CsKLi2O2 (space group #8) | DD-r2SCANH | calculated smallest valence-to-conduction band gap at the same k-point: 4.866 eV
GaPS2TeSe (space group #1), at the lattice parameters of AlPS2TeSe | HSE | calculated smallest valence-to-conduction band gap at the same k-point: 2.548 eV
As4S3O (space group #1), under biaxial strain of -3% in the (001) plane | N12-SX | calculated smallest valence-to-conduction band gap at the same k-point: 1.727 eV
CsRbS (space group #131) | GW (G₀W₀@HSE06) | calculated smallest valence-to-conduction band gap at the same k-point: 3.676 eV
Al2BAs3 (space group I-4m2), at 2 GPa | r2SCANh | calculated smallest valence-to-conduction band gap at the same k-point: 1.704 eV
Ag2SiS3 (space group #9), external pressure of 2 GPa | HSE | calculated smallest valence-to-conduction band gap at the same k-point: 2.612 eV
RbInGeBr6 (space group #149) | DD-RSH-CAM | calculated smallest valence-to-conduction band gap at the same k-point: 4.575 eV
In5PAs2Sb2 (space group #44) | M06 | calculated smallest valence-to-conduction band gap at the same k-point: 0.370 eV